amorphous 1:1:4 indium-gallium-zinc oxide, 11 O atoms (those within 4 Å of the defect) at an O vacancy (charge 0; the missing O was bonded to 4 Zn; nearest metals Zn at 1.5 Å, Zn at 1.8 Å, Zn at 1.9 Å, Zn at 2.8 Å and Zn at 3.3 Å) | r²SCAN (remark: not checked against measurements; a learned potential made the glass) | mean O 1s binding energy shift in the initial-state approximation, relative to the same atoms without the defect: 0.11 eV
a-Al$_2$O$_3$ (7.2 OH/nm²), reaction Ru(cymene)(chd) → Ru(cymene)* + chd (Ru(cymene)(chd) = (1,3-cyclohexadiene)(p-cymene)ruthenium), 1.11 nm² surface unit cell, gas-phase pressure of 10 Pa | transition-state theory on HSE06-D3(BJ)//r2SCAN+rVV10 (remark: r2SCAN+rVV10 missed its lab check on sticking probabilities; a lower path may exist; crowded by its periodic images; includes a surface proton's move; one patch of a glass that a learned potential made; other bonds change too; the adsorbed product is no minimum; the products lie above the transition state; the saddle may be that of another motion; the slab has a lower form; with estimated vibrations) | log10 of net reaction events per site per second at 150 °C, disregarding competing reactions: -28.5 | log10 of net reaction events per site per second at 250 °C, disregarding competing reactions: -22.2 | log10 of net reaction events per site per second at 350 °C, disregarding competing reactions: -18.6 | log10 of net reaction events per site per second at 450 °C, disregarding competing reactions: -16.1
low quartz (O$_2$Si), defect pair of tin incorporated on the silicon sublattice and sulfur incorporated on the oxygen sublattice, net charge 0 e | r²SCAN | net atomic charge from Bader analysis for one O atom 3.4 Å from the center of the defect: -1.61 e | net atomic charge from Bader analysis for one Si atom 3.5 Å from the center of the defect: 3.22 e | net atomic charge from Bader analysis for one O atom 3.6 Å from the center of the defect: -1.62 e | mean Bader charge on 3 O atoms at 3.7 Å from the defect centre: -1.62 e | net atomic charge from Bader analysis for one Si atom 3.7 Å from the center of the defect: 3.23 e | net atomic charge from Bader analysis for one O atom 3.8 Å from the center of the defect: -1.62 e
polar orthorhombic ZrO$_2$ (space group 29) with cation-site Ba at 3.12% and compensating O vacancies on 1.56% of the O sublattice, stress-free, single Zr$_{31}$BaO$_{63}$ special quasirandom structure, collective polarization reversal through the Pbcm intermediate with oxygen crossing the cation planes | r²SCAN (remark: not checked against measurements) | ferroelectric switching barrier: 136.7 meV per formula unit | ΔE between final and initial polarization states, E$_{final}$ − E$_{initial}$, with dopants kept on their original sites: -0.1 meV per formula unit | spontaneous polarization P$_s$ (half the switched charge along c): 64.8 μC/cm²
rupture of the Si–N bond of SiH$_2$(NH$_2$)–NHSiH$_3$ (a model compound for polysilazane or hydrogen-rich nitride) by the combined action of HF and H$_3$O⁺ in aqueous media, associative reaction path, 1 M etchant as a preformed complex, 3 added explicit waters | PBE0-D3(BJ)/SMD//B3LYP-D4 (remark: this method missed its lab check) | free energy of the adduct INT4 relative to the isolated reactants at 25 °C: -72.8 kJ/mol | Gibbs free energy change from the separated reactants to the product complex at 25 °C: -106.3 kJ/mol
amorphous In-Ga-Zn oxide (In:Ga:Zn = 10:1:1), O atom (bonded to 3 In and 1 Zn at 2.12 to 2.28 Å), defect-free, quenched sample 3 | r²SCAN (remark: such values missed their lab check; a learned potential made the glass) | nuclear quadrupole coupling constant C_Q of ¹⁷O: -1.95 MHz | η (EFG): 0.49
orthorhombic Pca2_1 ZrO$_2$:Ca (3.12% of cation sites) with compensating vacancies on 1.56% and additional uncompensated vacancies on 3.12% of the O sites, zero stress, single Zr$_{31}$CaO$_{61}$ SQS, single domain, axis 1 ∥ long axis, axis 3 ∥ P (fluorite reference) | GGA-PBEsol (remark: not checked against measurements) | elastic constant C$_{11}$: 339 GPa | elastic constant C$_{22}$: 347 GPa | elastic constant C$_{33}$: 337 GPa | elastic constant C$_{23}$: 121 GPa | elastic constant C$_{13}$: 115 GPa | elastic constant C$_{12}$: 142 GPa
CaZn$_5$ in P6/mmm | LAK (remark: not checked against measurements) | ballistic conductance per unit area across the (0001) plane: 0.552 ×10¹⁵ S/m² | ballistic conductance per unit area across the (10$\bar{1}$0) plane: 0.557 ×10¹⁵ S/m² | ballistic conductance per unit area across the (11$\bar{2}$0) plane: 0.586 ×10¹⁵ S/m² | ballistic conductance per unit area across the (10$\bar{1}$1) plane: 0.645 ×10¹⁵ S/m² | mean ballistic G/A, averaged over all planes: 0.617 ×10¹⁵ S/m²